Calculated properties

PbSiGe2(11-20) surface (P3m1), 6.3 Å thick layer / PBEsol / mean distance to the closest neighbouring atom: 2.498 Å / z_max − z_min of the slab's atomic positions: 4.914 Å / shortest nearest-neighbor distance: 2.381 Å
LaFe2AsN(100) surface (Cmcm), 7.7 Å thick layer / PBEsol (remark: doubtful) / mean distance to the closest neighbouring atom: 2.035 Å / z_max − z_min of the slab's atomic positions: 5.875 Å / shortest nearest-neighbor distance: 1.704 Å
β-FeB(001) surface (Pnma), 8.0 Å thick layer / PBE / mean distance to the closest neighbouring atom: 1.911 Å / z_max − z_min of the slab's atomic positions: 7.012 Å / shortest nearest-neighbor distance: 1.658 Å
AlP, slab cut parallel to the (110) plane, ~10 Å thick, outermost P replaced by As / PBEsol / mean distance to the closest neighbouring atom: 2.361 Å / vertical height h between the lowest and highest atoms: 8.386 Å / substituent–host nearest-neighbor distance in the film: 2.397 Å
AlCl3 (C2/m), freestanding sheet, thickness of 2 layers / r2SCAN+D3(BJ) / mean distance to the closest neighbouring atom: 2.322 Å / vertical height h between the lowest and highest atoms: 8.509 Å / average spacing between neighboring layers: 5.856 Å
TaVC(11-20) surface (P3m1), 4.5 Å thick layer / PBEsol / mean distance to the closest neighbouring atom: 2.012 Å / z_max − z_min of the slab's atomic positions: 3.004 Å / shortest nearest-neighbor distance: 1.951 Å
Cu4OSe(110) surface (P-43m), 9.9 Å thick layer / PBEsol / mean distance to the closest neighbouring atom: 1.968 Å / z_max − z_min of the slab's atomic positions: 6.424 Å / shortest nearest-neighbor distance: 1.867 Å
MgCuAs (P4/nmm), (001) surface, 12.5 Å film / PBEsol / mean distance to the closest neighbouring atom: 2.598 Å / z_max − z_min of the slab's atomic positions: 9.996 Å / shortest nearest-neighbor distance: 2.517 Å
HfMoCN(11-20) surface (P3m1), 5.9 Å thick layer / PBEsol / mean distance to the closest neighbouring atom: 2.067 Å / z_max − z_min of the slab's atomic positions: 4.592 Å / shortest nearest-neighbor distance: 1.979 Å
Ba3SrBi2 (Immm), (100) surface, 10.6 Å film / PBE / mean distance to the closest neighbouring atom: 3.560 Å / z_max − z_min of the slab's atomic positions: 9.833 Å / shortest nearest-neighbor distance: 3.363 Å
ordered W0.5Mo0.5S2 (Cm), freestanding sheet, thickness of 2 layers / r2SCAN+D3(BJ) / mean distance to the closest neighbouring atom: 2.401 Å / vertical height h between the lowest and highest atoms: 9.316 Å / average spacing between neighboring layers: 6.199 Å
CoPtGeSi(100) surface (P21), 8.9 Å thick layer / PBEsol / mean distance to the closest neighbouring atom: 2.344 Å / z_max − z_min of the slab's atomic positions: 7.486 Å / shortest nearest-neighbor distance: 2.268 Å